compound  space group  case  theory  result
monoclinic Sr3Al2Bi4  No. 15  (100) surface plane, terminated by Al over Bi  r²SCAN+rVV10  outer atoms move out from slab middle (Al) -0.67 Å
Heusler LiRhGa2  -  (100) surface plane, terminated by half a plane of Ga over LiRh  r²SCAN  outer atoms move out from slab middle (Ga) -0.30 Å
Rb2WS4  Pnma  (001) surface, ending in Rb over 2 S  r²SCAN+rVV10  outer atoms move out from slab middle (Rb) -0.04 Å
tetragonal NdHO  No. 129  (201) surface plane, terminated by H3O3 over HO  r²SCAN  outer atoms move out from slab middle (H) 0.10 Å; outer atoms move out from slab middle (O) -0.16 Å
tetragonal YbPb  No. 123  (001) surface plane, terminated by half a plane of Yb over Pb  r²SCAN  outer atoms move out from slab middle (Yb) -0.49 Å
orthorhombic YCo2AsN  No. 63  (100) surface plane, terminated by YCo2AsN over YCo2AsN  r²SCAN  outer atoms move out from slab middle (Co) -0.06 Å; outer atoms move out from slab middle (As) 0.29 Å; outer atoms move out from slab middle (Y) -0.34 Å; outer atoms move out from slab middle (N) -0.12 Å
orthorhombic TmNiGe  No. 62  (101) surface plane, terminated by Tm2NiGe over NiGe  r²SCAN  outer atoms move out from slab middle (Ni) -0.47 Å; outer atoms move out from slab middle (Tm) -0.06 Å; outer atoms move out from slab middle (Ge) -0.08 Å
orthorhombic VNiGe  No. 62  (001) surface plane, terminated by V over Ge  r²SCAN  outer atoms move out from slab middle (V) -0.23 Å
Cs2NaYCl6  Fm-3m  (111) surface, ending in half a plane of Na over CsCl3  r²SCAN+rVV10  outer atoms move out from slab middle (Na) -0.22 Å
orthorhombic Ba2CrO4  No. 62  (001) surface plane, terminated by Ba over 2 O  r²SCAN+U  outer atoms move out from slab middle (Ba) -0.17 Å
orthorhombic BaCu2S2  No. 62  (100) surface plane, terminated by Ba over S  r²SCAN  outer atoms move out from slab middle (Ba) -0.54 Å
monoclinic Cd2Ge2As3P  No. 5  (100) surface plane, terminated by half a plane of As over CdGe  r²SCAN+rVV10  outer atoms move out from slab middle (As) 0.15 Å
monoclinic Fe3Pd4  No. 12  (001) surface plane, terminated by Pd over Pd and Fe  r²SCAN  outer atoms move out from slab middle (Pd) -0.08 Å
monoclinic KH2PO2  No. 15  (001) surface plane, terminated by H over O  r²SCAN  outer atoms move out from slab middle (H) 0.15 Å
trigonal YbMg2Bi2  No. 164  (0001) surface plane, terminated by Mg over Bi  r²SCAN+rVV10  outer atoms move out from slab middle (Mg) -0.23 Å
zinc-blende MgSe  F-43m  (110) surface, ending in MgSe over MgSe  r²SCAN+rVV10  outer atoms move out from slab middle (Mg) -0.41 Å; outer atoms move out from slab middle (Se) 0.14 Å